Simulation summary

olivine FePO4 (Pnma) | r2SCAN+U | computed band gap 2.3 eV
SrCaS2 (P4/nmm) | r2SCAN+rVV10 | nearest neighbours (Ca–S) 2.80 Å | nearest neighbours (Sr–S) 2.93 Å
NpNa2CsO5 (Immm) | r2SCAN shifted to the HSE06 gap | onset of direct absorption at 1 per μm 3.39 eV | computed onset above band gap 0.44 eV | onset of direct absorption at 10 per μm 4.11 eV | direct absorption at 589 nm 0.00 per μm | efficiency of an ideal solar cell 0.5 μm thick by direct absorption 1.1 %
Zn2Au2CuZr (P-3m1) | r2SCAN | formation energy -0.3 eV per atom
Ba4ONF2 (P2/m) | r2SCAN | mean Bader charge (Ba) 1.30 e | mean Bader charge (O) -1.49 e | mean Bader charge (N) -1.88 e | mean Bader charge (F) -0.91 e
RuNiBi2O6 (P21/c) | r2SCAN+U | electron mass (along b) 5.1 m_e | electron mass (along a) 9.5 m_e
RbBiVI6 (P312) | r2SCAN+U+rVV10 shifted to the HSE06 gap | refractive index at 589 nm (across c) 2.34 | refractive index at 589 nm (along c) 2.22
Ru5NiTa6 (Immm) | r2SCAN | mean interband ε2 from 800 to 2500 nm 41
NiZnGe2O6 (C2/c) | r2SCAN+U | electron effective mass 0.32 electron masses
CsCaYCl6 (P312) | r2SCAN+rVV10 | hole mass (in the ab plane) 8.3 m_e | hole mass (along c) 8.7 m_e
Zn2Pd4ZrMg (P4/mmm) | r2SCAN | states at the Fermi level per eV per atom of its element (Zr 4d) 1.10 | states at the Fermi level per eV per atom of its element (Pd 4d) 0.19 | states at the Fermi level per eV per atom of its element (Zn 3d) 0.007
Bi8Ni3Ca4 (P-4m2) | r2SCAN+rVV10 | reflectance (450 nm) 46 % | reflectance (550 nm) 56 % | reflectance (633 nm) 67 % | reflectance (650 nm) 67 %
Cs2Na(NH2)3 (P42/m) | r2SCAN | mean Bader basin volume (Cs) 38.0 Å³ | mean Bader basin volume (Na) 9.4 Å³ | mean Bader basin volume (N) 21.6 Å³ | mean Bader basin volume (H) 6.8 Å³
PtNi6 (C2/m) | HSE06 | computed band gap 0.0 eV
In2PdIr (P4/mmm) | r2SCAN | mean Bader basin volume (Ir) 20.7 Å³ | mean Bader basin volume (Pd) 17.8 Å³ | mean Bader basin volume (In) 14.9 Å³
Ca3Au3Al8 (C2/m) | r2SCAN | shear modulus 45.8 GPa | Young's modulus 116 GPa | Poisson ratio 0.26 | density 5.66 g/cm³ | hydrostatic bulk modulus 80.0 GPa | universal anisotropy index 0.59
CdPt5P (P4/mmm) | r2SCAN | shear modulus 66.5 GPa | Young's modulus 181 GPa | Poisson ratio 0.36 | density 16.9 g/cm³ | hydrostatic bulk modulus 219 GPa | universal anisotropy index 1.1
InZn5Cu6 (Cmmm) | r2SCAN | plasma frequency 8.52 eV | rms Fermi velocity 12.8 ×10⁵ m/s | resistivity times mean free path 8.89 ×10⁻¹⁶ Ω m² | lowest plasma frequency 8.36 eV | highest plasma frequency 8.76 eV | resistivity times mean free path along best axis 8.44 ×10⁻¹⁶ Ω m²
GaZn3Sc4 (R-3m) | r2SCAN | mean Bader basin volume (Sc) 12.3 Å³ | mean Bader basin volume (Zn) 23.9 Å³ | mean Bader basin volume (Ga) 27.2 Å³
uranophane (CaU2Si2O10(OH)2·5H2O) (P21) | r2SCAN shifted to the HSE06 gap | onset of direct absorption at 1 per μm 4.26 eV | computed onset above band gap 0.29 eV | onset of direct absorption at 10 per μm 4.33 eV | direct absorption at 589 nm 0.00 per μm | efficiency of an ideal solar cell 0.5 μm thick by direct absorption 0.0 %
PaTl2Rb3Se6 (C2/m) | r2SCAN+rVV10 | states at Fermi level with spin-orbit coupling 0.26 per eV per atom
Rh6YSb4 (P-6m2) | r2SCAN | computed band gap 0.0 eV
Cu3CaO4 (Cmmm) | r2SCAN | distance to the next valence band of its spin 0.34 eV
Mn4MoW (F-43m) | r2SCAN | elastic constant (C11) 260 GPa | elastic constant (C12) 66.8 GPa | elastic constant (C44) 95.3 GPa
MoTiSr2O6 (C2/m) | r2SCAN+U | magnetic moment 0.0 μB per atom
V4C2P (Cmcm) | r2SCAN | volume 11 Å³ per atom
Sn3CoCu2S8 (R-3m) | r2SCAN | sizes of spin moments (with spin-orbit coupling, Co) 1.20 μB | net spin moment (with spin-orbit coupling) 1.00 μB per formula unit
Al5Zn2Ca (Immm) | r2SCAN | mean Bader basin volume (Ca) 14.7 Å³ | mean Bader basin volume (Zn) 25.6 Å³ | mean Bader basin volume (Al) 16.1 Å³
Mn2CuSr4O9 (P1) | r2SCAN+U | effective density of valence states at 300 K 4.9e+20 per cm³ | distance to the next valence band of its spin 0.01 eV | distance to the valence top of the other spin 0.64 eV
PuY2LaS4 (P2/m) | r2SCAN | electrons per atom (filled shells, La 5d) 2.2 | electrons per atom (filled shells, La 4f) 0.2 | band centre from the Fermi level (filled shells, La 4f) -2.56 eV | electrons per atom (filled shells, Y 4d) 2.0 | electrons per atom (filled shells, Pu 6d) 2.1 | electrons per atom (filled shells, Pu 5f) 5.6
KSb3O4Br2 (Amm2) | r2SCAN with spin–orbit coupling | r2SCAN gap with the coupling 2.09 eV
BiY8Sb3Te4 (R-3m) | r2SCAN+rVV10 | field gradient Vzz (Bi) 2.99 ×10²¹ V/m² | field gradient's asymmetry (Bi) 0.00 | quadrupole coupling size (Bi) 30.5 MHz | highest NQR line (Bi) 5.08 MHz | field gradient Vzz (Sb) 1.57 ×10²¹ V/m² | field gradient's asymmetry (Sb) 0.09